First-principles data

Calculations on HNMe2 adsorbed on W(110), with half a layer of O in threefold hollows (2×1) (molecular adsorption, coverage 0.88 nm⁻²) with r2SCAN+rVV10 (remark: not checked against measurements) yield an adsorption energy (negative if bound) of -1.39 eV. With r2SCAN ΔSCF on HSE06 geometries, we obtain for a Si atom (bonded to 1 H at 1.71 Å and 4 Si at 2.33 to 2.51 Å; bonded to the added H; 8.1 Å into the Si from the interface) at interstitial H (charge -1; 9.1 Å into the Si from the interface) in a stack of (001)Si/SiO$_2$ structure (model no. 2) (remark: atoms' shifts narrowly missed their lab check; one small model of the interface; the frozen core made Si's shifts 12% too large in test molecules) a core-level Si 2p binding-energy shift (relative to the same atom without the defect) of -0.46 eV. Calculations on Pt6 cluster adsorbed on clean MgO(100) (unreacted with the surface) with r2SCAN+rVV10 (remark: this method missed its lab check; the program warned about an electronic state; the flat form isn't level) yield an energy of the heaped or upright form less the flat-lying form of -1.99 eV. With DD-r2SCAN, we obtain for C on Si's site next to a vacancy of Si in diamond cubic Si (space group Fd-3m) (net spin 0 μB at charge 0 and 1 μB at charge -1) (remark: the spin is unsure; may be a broken-symmetry spin state; from an extrapolated curve; such barriers missed their lab check, and real ones can be far lower) a classical capture barrier from the configuration-coordinate curves (electron capture at charge 0) of 0.46 eV and a classical capture barrier from the configuration-coordinate curves (hole capture at charge -1) of 0.70 eV. With r2SCAN ΔSCF on r2SCAN+rVV10 geometries, we obtain for a surface Ti atom (bonded to 4 O, and to S of the adsorbate; 1.5 Å below the adsorbate-free surface's top heavy atom) beside the adsorbed product of the step OH* + EtSH → SEt* + H2O on hydroxylated anatase TiO2(001), with 4.7 terminal OH per nm² (coverage 0.78 per nm²) (remark: its lab check passed, but had no case like this; the real surface's full reconstruction is left out; the product may have lower forms; less sure for a transition metal in a compound) a core-level Ti 2p3/2 binding-energy shift (relative to the substrate's own line) of -0.70 eV, an initial-state part of the Ti 2p3/2 shift (relative to the substrate's own line) of -0.68 eV and a final-state (screening) part of the Ti 2p3/2 shift (relative to the substrate's own line) of -0.02 eV. Calculations on the gas-phase reaction TeCl(OEt) → TeCl + OEt with PBE0-D3(BJ) yield a Te-O distance to the leaving ligand in the reactant of 1.931 Å, a total Wiberg-Mayer bond order to the leaving ligand of 0.86, a relaxed force constant of the bond that breaks of 344 N/m, a Bader charge on the leaving ligand in the reactant of -0.53 e and an electronic dissociation energy to unrelaxed fragments of 254 kJ/mol. With HSE06 on r2SCAN geometries, we obtain for an O atom (bonded to 1 In and 2 Zn at 1.83 to 2.04 Å) in amorphous oxide with a metal composition of In:Ga:Zn = 1:1:2 (no defects, quench #6) (remark: such values missed their lab check; a learned potential made the glass) a quadrupole coupling C_Q of ¹⁷O of 5.17 MHz. Calculations on the reaction B-O + H2O → B-OH + H-O of one molecule with one B-O bond in borosilicate glass with four B to 15 Si (modelled as Si30B8O72) (at one 1.37 Å bond picked for a low product, with the attacked B bonded to 3 O, and the leaving O to 2 B at an angle of 130° to the bond) with r2SCAN+rVV10 (remark: this method missed its lab check on reaction energies; the glass is a bond-switching model) yield a reaction energy (from the free gas and the empty glass, negative if favourable) of -0.87 eV. With vdW-DF2, we obtain for SiMe3(NMe2) adsorbed on Ir(111), with a quarter layer of O in fcc hollows (2×2) (molecular adsorption, coverage 0.98 nm⁻²) (remark: at best metastable, as a reacted form is lower in r2SCAN+rVV10) a shortest bond from adsorbate H to surface Ir of 2.00 Å. Calculations on an O atom (bonded to 4 In; 3.04 Å from the defect) at interstitial H (charge -1; as H on metal; nearest metals Zn at 1.9 Å, In at 1.9 Å, In at 2.1 Å, In at 3.2 Å and In at 3.3 Å) in amorphous oxide with a metal composition of In:Ga:Zn = 2:2:1 with HSE06 on r2SCAN geometries (remark: such values missed their lab check; a learned potential made the glass; usually not the lowest form at this charge) yield a quadrupole coupling C_Q of ¹⁷O of 1.62 MHz. Calculations on a knocked-on nitrogen atom in AlN (space group P6$_3$mc) (one trajectory in a 192-atom wurtzite supercell at 0 K, primary knock-on atom bound to 4 Al and given 20.6 eV of kinetic energy, impulse approx. 3° from [11-20] and 38° from aiming at a bonded neighbour, launch line offset 0.2 Å from the N atom 3.1 Å ahead) with r2SCAN molecular dynamics yield a kinetic energy of the struck atom (at 26.7 fs) of 2.69 eV, a kinetic energy of the struck atom (at 40.75 fs) of 1.05 eV, a kinetic energy of the struck atom (at 58.26 fs) of 0.57 eV, a kinetic energy of the struck atom (at 88.86 fs) of 0.13 eV, a kinetic energy of the struck atom (at 129.65 fs) of 0.02 eV and a kinetic energy of the struck atom (at 194.29 fs) of 0.35 eV. Calculations on an O atom (bonded to 1 In, 1 Ga and 1 Zn at 1.87 to 2.10 Å) in low-density amorphous InGaZnO$_4$ (5.24 g/cm³) (no defects, quench #4) with HSE06 on r2SCAN geometries (remark: such values missed their lab check; a learned potential made the glass) yield a quadrupole coupling C_Q of ¹⁷O of 4.48 MHz.